| Formula | System | Theory | Remark | Energy as two hydroxyls less that as the whole molecule [eV] |
|---|---|---|---|---|
| incorporated water (one molecule, as H2O or two hydroxyls) in amorphous In-Ga-Zn-O with [In]:[Ga]:[Zn] = 1:1:2 | at a site beside a void where it rests at charge 0 as two hydroxyls, with O bonded to Zn at 1.92 Å, Zn at 2.08 Å, In at 2.35 Å, and O bonded to Ga at 1.83 Å, Zn at 1.97 Å | r²SCAN | a learned potential made the glass; not checked against measurements, and a related check on crystals missed; one site in one model | -0.91 |